Fe2PtNiN [P4/mmm], Co replacing Fe, site fraction 1/12 by hybrid DFT (HSE06) → net spin moment of the cell 38.72 μB, largest spin moment on one atom 3.281 μB
V6MnIn [Pm-3], neutral antisite vanadium on the In sublattice, vs. pure elements, 32 atoms/cell by hybrid DFT (HSE06) (remark: doubtful: it includes the strain energy of another functional's geometry) → formation energy -1.1 eV
Ag12GaSn3 [P4/mmm], neutral antisite Ag on the Sn sublattice (site 1 of 2), vs. pure elements, 32 atoms/cell by OFR2 (remark: doubtful: it includes the strain energy of another functional's geometry) → formation energy 0.1 eV
HfPd2Au6 [C2/m], (100) surface, 11.7 Å film by hybrid DFT (HSE06) → work function 4.6 eV